{"formula": "bare C54-TiSi2(001) slab", "case": "dicarbonyl(cyclopentadienyl)(ethyl)ruthenium adsorbed, 1.57 nm² periodic slab, gas held at 10 Pa", "xc": "transition-state theory on optB88-vdW//r²SCAN+rVV10", "remark": "not checked against measurements; includes a rearrangement of the surface; the adsorbed molecule has a nearly broken bond; the slab has a lower form", "lg θ_eq for molecular adsorption at 250 °C, with no reactions considered": 0.0}
{"formula": "splitting of Co(CH2CHCH2)(CO)3* into Co(CO)3* and CH2CHCH2* on the CoSi2(111) surface with silicon as the outermost layer", "xc": "harmonic transition-state theory on r²SCAN+rVV10//rev-vdW-DF2", "remark": "the same calculation in rev-vdW-DF2 missed its lab check on barriers; an adsorbed state has a lower form, perhaps behind a barrier; DFT didn't follow the whole path", "log₁₀ of the forward rate constant k_f (s⁻¹) at 200 °C": 3.3, "log₁₀ of the forward rate constant k_f (s⁻¹) at 300 °C": 4.9, "log₁₀ of the forward rate constant k_f (s⁻¹) at 400 °C": 6.1}
{"formula": "A15 Mo3Ge", "case": "geometry optimized at the r²SCAN level", "xc": "r²SCAN + Boltzmann transport with a constant relaxation time", "remark": "this method missed its lab check on Hall coefficients for a constant mean free path; the mean Hall coefficient's sign depends on the scattering that is assumed", "normal Hall coefficient at 295 K (low field, negative for n-type conduction) [×10⁻¹⁰ m³/C]": 0.241}
{"formula": "RuAl", "sg": "Pm-3m, No. 221", "case": "substitutional gallium impurity at the ruthenium site", "xc": "LAK + defect scattering theory", "remark": "not checked against measurements", "specific residual resistivity (dilute limit) [μΩ cm per at.%]": 6.05}
{"formula": "the gas-phase dissociative electron attachment e⁻ + ZrCpH3 → ZrCpH2 + H⁻", "xc": "PBE0-D3(BJ)//ωB97X-D3(BJ)", "remark": "not checked against measurements", "thermochemical onset at 0 K [eV]": 2.39}
{"formula": "bare (10-10) face of AlN", "case": "Ti atom (bonded to 4 Cl, and to 2 N of the surface) of intact adsorbed TiCl4, areal coverage of 1.08 per square nanometer", "xc": "PBEsol ΔSCF on r²SCAN+rVV10 geometries", "remark": "its lab check passed, but had no case like this; partly dissociated, with a bond stretched by over 18%; its calibration, in a metal, may not carry over; less sure, as electrons probably drifted into a level that the hole pulls down; less sure for a transition metal in a compound", "Ti 2p3/2 core-level binding energy (CLBE, from the surface's pre-adsorption vacuum level, aligned to one measured peak) [eV]": 461.86}
{"formula": "wurtzite AlN with Li on 8.33% of the cation sites and Ti on 16.7% of the cation sites", "case": "stress-free, one quasi-random Al36Ti8Li4N48 cell, single domain", "xc": "LDA", "remark": "not checked against measurements", "stress-form piezoelectric constant (e33) [C m⁻²]": 2.27, "stress-form piezoelectric constant (e31) [C m⁻²]": -0.60, "stress-form piezoelectric constant (e15) [C m⁻²]": -0.26, "effective e31 of a clamped film [C m⁻²]": -1.79}
{"formula": "Al3Sc", "sg": "Pm-3m, No. 221", "case": "substitutional argon impurity at the scandium site", "xc": "r²SCAN + defect scattering theory", "remark": "not checked against measurements", "specific residual resistivity (dilute limit) [μΩ cm per at.%]": 9.39}
{"formula": "Ti2AlC", "sg": "P63/mmc", "case": "Mo migration by the vacancy mechanism, on Al's site, paired with a vacancy of Al", "xc": "optB86b-vdW on r²SCAN geometries", "remark": "not checked against measurements; an upper bound; activation energies built on it missed their lab check", "migration barrier within the (001) plane [eV]": 0.82, "E_saddle,max (solute hops) − E_min (solute–vacancy pair) [eV]": 0.59}
{"formula": "tetragonal P42/nmc ZrO2 with La substituting 6.25% of the cation sites and charge-compensating vacancies on 1.56% of the O sites", "case": "stress-free, Zr30La2O63 SQS supercell, one configuration", "xc": "r²SCAN", "remark": "not checked against measurements", "smallest of the three pseudocubic lattice parameters [angstrom]": 5.132, "intermediate pseudocubic lattice parameter [angstrom]": 5.132, "longest pseudocubic axis [angstrom]": 5.249}
{"formula": "gaseous Pt(C2H4)(CO)3", "case": "name: tricarbonyl(ethylene)platinum", "xc": "ωB97M-V without VV10//ωB97X-D3(BJ)", "remark": "not checked against measurements", "mean static electronic polarisability [Å³]": 16.0}
{"formula": "Ru2B3", "sg": "P63/mmc, No. 194", "xc": "TASK", "remark": "not checked against measurements", "spin-summed Fermi surface area [Å⁻²]": 20.9, "v_F (Fermi-surface average) [×10⁵ m/s]": 7.65, "N(E_F) [states/(eV atom)]": 0.179}
{"formula": "aqueous Si-Si cleavage reaction between HF and the Si(OH)3-SiH3 cluster model of silicon", "case": "4 added explicit waters, c(etchant) = 1 mol/L, along the associative path", "xc": "LC-ωPBE-D3(BJ)/SMD//B3LYP-D4", "remark": "this method missed its lab check", "ΔG(separated reactants → product complex) at 25 °C [kJ mol⁻¹]": -100.2}
{"formula": "bare Ru(0001)", "case": "N atom (bonded to N, and to 3 Ru of the surface) of intact adsorbed N2O, coverage 0.99 per nm²", "xc": "r²SCAN ΔSCF on r²SCAN+rVV10 geometries", "remark": "not checked against measurements; at best metastable, as a reacted form is lower", "ΔBE(N 1s) relative to N-bonded N in N2O gas, after adding the adsorbate-free surface work function Φ [eV]": -5.33, "initial-state contribution to the N 1s core-level shift relative to N bonded to N in gas-phase N2O (work function of the adsorbate-free surface added) [eV]": 0.13, "core-hole screening component of the N 1s XPS shift relative to N-bonded N in gaseous N2O after adding the work function of the surface without the adsorbate [eV]": -5.46}
{"formula": "F_O defect in a-In-Ga-Zn-O with a cation ratio of In:Ga:Zn = 5:1:6", "xc": "HISS", "remark": "a learned potential made the glass; not checked against measurements; the sites that gave a value needn't be typical", "site-to-site spread (1σ) in the reaction energy of filling V_O from ½F2 (empty q = +2, filled q = +1, E_F at the CBM) [eV]": 0.47}
{"formula": "a-InGaZnO (In:Ga:Zn = 1:3:6)", "case": "O atom (bonded to 4 Zn; 3.28 Å from the defect) at interstitial H (charge +1; as a hydroxyl; nearest metals Zn at 2.5 Å, Zn at 2.5 Å, In at 2.7 Å, Ga at 2.9 Å and Zn at 3.0 Å)", "xc": "r²SCAN", "remark": "not checked against measurements; a learned potential made the glass; the structure isn't a minimum in HSE06; without the cell's charged background, about 0.2 eV higher per unit of positive charge; with the core hole its sign may differ", "initial-state O 1s core-level binding energy shift relative to the O average in the defect-free film [eV]": 0.18, "ΔE_B(O 1s, initial state) with respect to the same site in the defect-free cell [eV]": 0.43}
{"formula": "β-Si3N4(0001) surface terminated with 6.0 OH nm⁻² and 6.0 NH nm⁻²", "case": "H2 adsorbed on a full inhibitor layer of bis(dimethylamino)dimethylsilane (bound by SiMe2(NMe2)2 + H* → SiC4H12N* + C2H7N; 2.0 per nm²), 1.50 nm² periodic slab model", "xc": "HSE06-D3(BJ)//r²SCAN+rVV10", "remark": "r2SCAN+rVV10 missed its lab check on layers' densities and losses; the slab has a lower form", "adsorption energy for molecular (undissociated) adsorption, negative if favorable [eV]": -0.05}
{"formula": "gas-phase DEA reaction PCl2Br + e⁻ → PCl2⁻ + Br", "xc": "r²SCAN-D4//ωB97X-D3(BJ)", "remark": "not checked against measurements", "thermochemical onset at 0 K [eV]": 1.20}
{"formula": "the reaction Rh(acac)3* → Rh(CH3C(O)CHC(CH2)O)(acac)2* + H* on Rh(111) precovered with 1.3 acac per nm²", "case": "1.57 nm² cell, acac: acetylacetonate", "xc": "harmonic transition-state theory on rev-vdW-DF2", "remark": "this method missed its lab check on clean surfaces' barriers; any barrier to entering the layer is left out; may be too fast, as any rise to the separated fragments isn't counted", "decadic logarithm of the reactive sticking coefficient at 300 °C in the absence of blocking by the layer": 0.0}
{"formula": "monoclinic HfO2", "case": "hydrogen in an interstitial position neighboring nitrogen in an interstitial position, most stable configuration of each charge state", "xc": "HSE06", "remark": "not checked against measurements", "relaxation volume in charge state 0 [Å³]": 2.7, "dE_f/dε for biaxial strain in the (001) plane, tension positive, q = 0 [meV/%]": -87, "strain derivative of the defect formation energy under uniaxial tension along [100], charge state 0 [meV/%]": 28}
{"formula": "interstitial H in amorphous In-Ga-Zn oxide (In:Ga:Zn = 1:2:1)", "case": "171-atom sample no. 3, Fermi level at the conduction band minimum, against ½H2", "xc": "HSE06 (relaxed in HSE06)", "remark": "a learned potential made the glass; not checked against measurements", "formation energy E^f[X^q] of the lowest-energy site, q = +1 [eV]": -0.77, "formation energy E_f at the most favorable site for charge -1, with the -1 state restricted to the hydride [eV]": 0.64}
{"formula": "ZrO2", "sg": "P42/nmc", "case": "tetragonal structure, in shear on (011) along [100], other stresses relaxed", "xc": "PBEsol", "remark": "the same calculation in r2SCAN missed its lab check", "ideal shear strength τ_max (first peak of true stress vs. strain) [GPa]": 1.85}
{"formula": "diamond cubic Si", "sg": "Fd-3m", "case": "interstitial Hf, charge +1, spin 3/2, about Td symmetry, nucleus: Si with 4 Si at 2.34 to 2.36 Å, 4.54 Å from the atom with the most spin, mean of 12 alike", "xc": "HSE06", "Voronoi spin population of the atom [electrons]": 0.014, "l = 0 projected spin population in the atom's PAW sphere [electrons]": 0.002, "PAW-sphere p spin population of the atom [electrons]": -0.002, "d-projected spin magnetization within the atom's PAW sphere [electrons]": 0.002}
{"formula": "Mo2OsB2", "sg": "Pnnm", "case": "r2SCAN structure, axes c < a < b", "xc": "r²SCAN with spin–orbit coupling + Boltzmann transport with a constant mean free path", "remark": "the same calculation in r2SCAN missed its lab check", "ordinary R_H at 295 K (H ∥ a, low-field limit, negative if electron-like) [×10⁻¹⁰ m³/C]": -1.14, "low-field Hall coefficient R_0 for H ∥ b at T = 295 K [×10⁻¹⁰ m³/C]": 0.973, "ordinary weak-field Hall coefficient at 295 K with the field along the c axis (negative for electron-like carriers) [×10⁻¹⁰ m³/C]": -0.469, "directional mean of the ordinary Hall coefficient for ω_cτ ≪ 1 at 295 K (R_H < 0 for electrons) [×10⁻¹⁰ m³/C]": -0.212}